DFT results

Formula  Symmetry  Method  Maximum on-site magnetic moment [Bohr magnetons]  net magnetization [T]  Lowest energy among non-FM spin configurations, referenced to FM [meV per magnetic atom]
KCuF4  Cmcm  r²SCAN  1.09  0.00  -304
FeCuF6  No. 155  PBE  3.52  0.00  -65